Computed values

crystal & space group & system & expt. & theory & remark & result \\
\hline
Rb2CrH5 & No. 123 & neutral H vacancy (VH) (2-fold site), 32-atom supercell & - & hybrid DFT (HSE06) & not the ground state & calculated widest DOS gap near the Fermi level EF 1.360 eV; calculated energy separation between the highest filled and lowest empty states 1.360 eV; total spin moment ms of the cell 13 Bohr magnetons; maximum local spin moment 2.623 Bohr magnetons \\
HP-clinoenstatite magnesium metasilicate & - & Pb substitutional on Si (PbSi), 1-in-8 replacement & undoped MgSiO3 (enstatite, Pbca): band gap = 8.8 eV (300 K, normal-incidence specular reflectance) & DD-RSH-CAM & - & calculated widest DOS gap near the Fermi level EF 6.864 eV; calculated energy separation between the highest filled and lowest empty states 6.864 eV \\
PbTi2O5 & No. 59 & neutral O vacancy (VO) (2-fold site), 32-atom supercell & - & B1WC & - & calculated widest DOS gap near the Fermi level EF 1.997 eV; calculated energy separation between the highest filled and lowest empty states 1.567 eV \\
Zr2TiGeO8 & No. 12 & - & - & DD-r2SCANH & - & calculated widest DOS gap near the Fermi level EF 3.742 eV; calculated energy separation between the highest filled and lowest empty states 3.742 eV \\
InGa5P4As2 & No. 6 & Te substitutional on As (TeAs) (next to 2 Ga and 2 In), 1-in-4 replacement & - & SCAN+rVV10 & - & calculated widest DOS gap near the Fermi level EF 0.905 eV; calculated energy separation between the highest filled and lowest empty states 0.000 eV \\
ScBiSb2Te6 & No. 160 & - & - & RS-DDH & - & calculated widest DOS gap near the Fermi level EF 0.686 eV; calculated energy separation between the highest filled and lowest empty states 0.686 eV \\
KBi2SbO6 & R3 & As substituting for Sb, 1 in 4 & - & hybrid DFT (HSE06) & doubtful: the cells may differ in a second way, such as a distortion that only some of them made, so their differences needn't come from the stated change & calculated widest DOS gap near the Fermi level EF 4.234 eV; calculated energy separation between the highest filled and lowest empty states 4.234 eV \\
Pb7STe6 & P-1 & - & - & r2SCAN+rVV10 & - & calculated widest DOS gap near the Fermi level EF 0.864 eV; calculated energy separation between the highest filled and lowest empty states 0.864 eV \\
Mg2Cd2HgTe5 & No. 8 & I substitutional on Te (ITe) (next to 2 Hg and 2 Mg), 1-in-15 replacement & - & vdW-DF-cx & - & calculated widest DOS gap near the Fermi level EF 0.930 eV; calculated energy separation between the highest filled and lowest empty states 0.000 eV \\
In4Se3S & No. 25 & Sn substitutional on In (SnIn) (site 4 of 4), 1-in-16 replacement & - & HSE06+D3(BJ) & doubtful & calculated widest DOS gap near the Fermi level EF 0.599 eV \\
TiSn3S4Te4 & No. 8 & neutral S vacancy (VS) (site 3 of 3), 24-atom supercell & - & HISS & - & calculated widest DOS gap near the Fermi level EF 0.522 eV; calculated energy separation between the highest filled and lowest empty states 0.522 eV \\
Zn8SSe7 & No. 1 & neutral Se self-interstitial (Se_{i}), 32-atom supercell & - & DD-r2SCANH & - & calculated widest DOS gap near the Fermi level EF 2.428 eV; calculated energy separation between the highest filled and lowest empty states 2.428 eV \\
AgNCO & No. 11 & W substitutional on Ag (WAg), 1-in-8 replacement & - & HSE06+D3(BJ) & - & calculated widest DOS gap near the Fermi level EF 1.709 eV; calculated energy separation between the highest filled and lowest empty states 1.709 eV; total spin moment ms of the cell 5 Bohr magnetons; maximum local spin moment 2.253 Bohr magnetons \\
Cd3SSe2 & No. 157 & Te substitutional on Se (TeSe) (site 2 of 2), 1-in-12 replacement & - & RS-DDH & - & calculated widest DOS gap near the Fermi level EF 1.655 eV; calculated energy separation between the highest filled and lowest empty states 1.655 eV \\
Lu2ScAlO6 & No. 146 & Hf substitutional on Sc (HfSc), 1-in-4 replacement & - & DFT (PBEsol) & - & calculated widest DOS gap near the Fermi level EF 3.365 eV; calculated energy separation between the highest filled and lowest empty states 0.371 eV \\
stannite-type MgCu2SnSe4 & - & neutral Se vacancy (VSe), 32-atom supercell & - & revPBE0 & - & calculated widest DOS gap near the Fermi level EF 1.752 eV; calculated energy separation between the highest filled and lowest empty states 1.752 eV \\